Computed values

Within PBEsol, a neutral vanadium-on-As antisite in V₃As₂Se₃ (P31m) (24 atoms per supercell) (remark: doubtful) is found to have an average outward relaxation of the first-neighbor shell around the defect of 0.331 Å and a maximum atomic displacement in the host lattice of 0.536 Å. A neutral Li-site vacancy (V(Li)) in ilmenite-type LiAsO₃ (40 atoms per supercell) was studied in LDA, where its average outward relaxation of the first-neighbor shell around the defect equals 0.034 Å and its maximum atomic displacement in the host lattice equals 0.104 Å. Within rev-vdW-DF2, a neutral S-site vacancy (V(S)) (site 1 of 2) in Hf₂S₂SeTe (Pm) (24 atoms per supercell) is found to have an average outward relaxation of the first-neighbor shell around the defect of 0.366 Å and a maximum atomic displacement in the host lattice of 0.374 Å. A neutral Sn-site vacancy (V(Sn)) (site 1 of 2) in Sn₂Si₃Ge₅ (Cm) (30 atoms per supercell) was studied in PBEsol, where its average outward relaxation of the first-neighbor shell around the defect equals -0.684 Å and its maximum atomic displacement in the host lattice equals 2.131 Å.